| crystal | space group | system | method | remark | result |
|---|---|---|---|---|---|
| Mo(110)/w-Al₀.₆₇Sc₀.₃₃N(0001)/Mo(110) capacitor in short circuit | - | 8 cation planes thick, ordered alloy with zigzag chains of the rarer cation, bcc Mo strained to fit the film, abrupt single-domain model, polarized from bottom to top, with one N vacancy in the outermost layer at the top interface, one per 83 Å², neutral cell | PBEsol on r2SCAN+rVV10 geometries | not checked against measurements | vacancy formation energy E_f (N₂ reference at 0 K, no correction) 2.92 eV |
| 4H-SiC | P63mc | Al on Si's site next to Mg on Si's site, 4H polytype, charge 0, spin 3/2, on the hexagonal site of Si and the quasi-cubic site of Si, about Cs symmetry, nucleus: C with 3 Si at 1.86 to 1.87 Å and 1 Mg at 2.12 Å, 3.53 Å from the atom with the most spin | HSE06 | - | smallest-magnitude principal component of the carbon-13 HFC tensor -1.21 MHz; intermediate-magnitude principal value of the ¹³C hyperfine tensor -2.24 MHz; largest-magnitude principal value of the ¹³C hyperfine tensor 43.5 MHz; core spin-polarisation contribution to the ¹³C Fermi contact term -18.4 MHz |
| R3m phase of InGaZnO₄ with tantalum impurities occupying 4% of the indium lattice sites (4.9×10²⁰ per cm³) | - | Ga and Zn on separate crystal planes, periodically arranged neutral dopants, cell fixed to the undoped r2SCAN one, spin-orbit interaction omitted | LAK on r2SCAN geometries | not checked against measurements | EF − EC (rigid-band approximation, undoped host at the same electron concentration) 1.107 eV; g(EF) of the undoped host in the rigid-band model at equal electron concentration 1.7e+21 per eV per cm³ |
| MgO | Fm-3m | Li on Mg's site next to N on O's site, charge -1, spin 1/2, about C4v symmetry | PBEsol on HSE06 geometries | - | total net spin on lithium atoms 0.03 electrons; total net spin on magnesium atoms 0.04 electrons; total net spin on nitrogen atoms 0.73 electrons; total net spin on oxygen atoms 0.20 electrons |
| borophosphosilicate glass with three B and two P to 14 Si (modelled as Si28B6P4O75) | - | reaction P=O + H2 → P(H)-OH of one molecule with one P=O bond, at one 1.45 Å bond picked as typical, with the attacked P bonded to O at 1.45, O at 1.56, O at 1.56 and O at 1.58 Å, and the double bond's O to 1 P | r2SCAN on r2SCAN+rVV10 geometries | barely checked against measurements; the glass is a bond-switching model; probably about 0.2 eV too low, to judge by coupled cluster on molecules | energy of the transition state with respect to the separated reactants (free molecule and glass) 2.26 eV; activation energy Ea from the lowest-energy pre-reaction state at the bond 1.89 eV |
| (101)-oriented alpha-cristobalite SiO₂ with 4.9 Q3 Si-OH surface sites per nm² | - | those unreacted O-H bonds that were held in place (4 per cell) around the step O-H* + SiMe3(NEt2) → O-SiMe2(NEt2)* + CH4, simulation cell of 1.6 nm² | finite-field PBEsol | not checked against measurements; the product may have lower forms; each bond is taken as a local mode | total stretching-mode intensity IIR after the reaction step (surface-normal field) 19 km/mol |
| bare Ag(111) surface | - | ordered monolayer of the alcohol C10H5F17O (R-OH → RO* + ½ H2, R = 1H,1H,2H,2H-perfluorodecyl), 2.32 molecules/nm², 1 per cell | rev-vdW-DF2 | this kind of calculation missed its lab check | d_SAM (top uncoated-surface atom to top adsorbate atom, excl. H) 10.4 Å |
| Si₃H₈(ads) → SiH₃SiH₂(ads) + SiH₃(ads) on Si-terminated TiSi₂(111) (C54 phase) precovered with 4.4×10¹⁴ CH₃CH(CH₃)O per cm² | - | A = 1.36 nm² | optB88-vdW//rev-vdW-DF2 | the same calculation in rev-vdW-DF2 missed its lab check on clean surfaces' barriers; the layer has a lower arrangement that the search missed; the saddle has no imaginary mode on a rigid slab; the surface itself rearranges; counts from the reactant's rearranged layer; the top may be too high, as its layer is in a higher form than the reactant's; the search may have missed a lower arrangement of the layer | transition-state energy relative to the gas-phase reactant 2.12 eV |
| clean β-Si₃N₄(0001) surface | - | band of the rock of CH3 bonded to C (mixed with the rock of CH3 bonded to N; rock of CH2 bonded to C and N; the highest in wavenumber of 3 such; 2 modes per cell) at the reacting site after the step Hf(NEtMe)4 → Hf(NEtMe)3* + NEtMe*, simulation cell of 1.5 nm² | r2SCAN+rVV10 | not checked against measurements; the product may have lower forms | surface-normal component of the infrared intensity per cell 6.3 km/mol |
| bare Co(0001) | - | surface Co atom (bonded to 9 Co, and to 2 C and Ru of the adsorbate; 0.1 Å above the adsorbate-free surface's top heavy atom) beside intact adsorbed (benzene)(1,3-cyclohexadiene)ruthenium, coverage 1.19 per nm² | r2SCAN+rVV10 | partly dissociated, with a bond stretched by over 18% | lower end of the Co–Co bond-length range 2.47 Å; largest bonded Co–Co distance 2.49 Å; Co(surface)-C(adsorbate) bond distance 2.03 Å; Co(surface)-Ru(adsorbate) bond distance 2.88 Å |
| GaAs | - | N(As)–Hᵢ center, charge 0, spin 1/2, about C3v symmetry, nucleus: As with 4 Ga at 2.45 to 2.46 Å, 10.3 Å from the atom with the most spin, mean of 3 alike | HSE06 | the isotropic part lacks core polarization; in a test radical the isotropic part was over 25% off the all-electron value | ⁷⁵As isotropic hfcc 6.39 MHz; b(⁷⁵As) (anisotropic hf term, A∥ = a + 2b) 0.23 MHz |
| 2H-MoSe₂ | P6₃/mmc | Ir(Mo) | DD-RSH-CAM | this charge state isn't settled | nearest-neighbour distance dNN of Ir (neighbour: Se), charge -2 2.40 Å; Ir dopant offset from the lattice site at q = -2 0.67 Å |